DFT results

We ran r²SCAN on Cs<sub>2</sub>SiTeSe<sub>2</sub> (C2/m, No. 12) and found that its magnetic moment is 0.00 μB/atom.